Computed values

[DFT-PBEsol] YRu2GeP (I4mm, tetragonal): electronic density of states near the Fermi level (within about 0.4 eV) = 0.388 states/eV per atom
[OFR2] Ir4Al3Sn3 (P2/m, monoclinic): electronic density of states near the Fermi level (within about 0.4 eV) = 0.302 states/eV per atom
[HSEsol] Zr2Mo3Ge4 (P2_1/c, monoclinic): electronic density of states near the Fermi level (within about 0.4 eV) = 0.508 states/eV per atom
[DFT (r2SCAN)] HfAu4 (Fmmm, orthorhombic): electronic density of states near the Fermi level (within about 0.4 eV) = 0.383 states/eV per atom
[SOGGA] ZrCuSn (P-6m2), Pb substituting for Sn, 1 in 12: electronic density of states near the Fermi level (within about 0.4 eV) = 0.457 states/eV per atom
[DFT (LDA)] Ge2SiC (Pm), P substituting for Si (next to 3 C), 1 in 6: electronic density of states near the Fermi level (within about 0.4 eV) = 0.108 states/eV per atom
[DFT (r2SCAN)] A15 Ta3Au (Pm-3n, cubic), Hf-for-Ta substitution, 1 in every 24 substituted (remark: doubtful: the average over energy may be far from the value at the Fermi level itself, and can even change the other way): electronic density of states near the Fermi level (within about 0.4 eV) = 1.042 states/eV per atom
[DFT (r2SCAN)] alpha-tungsten diphosphide, Br-for-P substitution (6-fold site), 1 in every 24 substituted: electronic density of states near the Fermi level (within about 0.4 eV) = 0.348 states/eV per atom
[r2SCAN+rVV10] Y2Pd2In (P4/mbm, tetragonal): electronic density of states near the Fermi level (within about 0.4 eV) = 0.538 states/eV per atom
[hybrid DFT (HSE06)] Ni5Cu3In4 (P3m1, trigonal): electronic density of states near the Fermi level (within about 0.4 eV) = 0.362 states/eV per atom
[DFT-PBEsol] Fe3Pd2Ni2 (P-1, triclinic): electronic density of states near the Fermi level (within about 0.4 eV) = 0.991 states/eV per atom, spin polarization near the Fermi level = -52.56 %, maximum spin magnetic moment on a single atom = 2.795 Bohr magnetons
[HSEsol] BaSrCa2Pt (P2/m, monoclinic), La-for-Ca substitution, 1 in every 12 substituted: electronic density of states near the Fermi level (within about 0.4 eV) = 0.675 states/eV per atom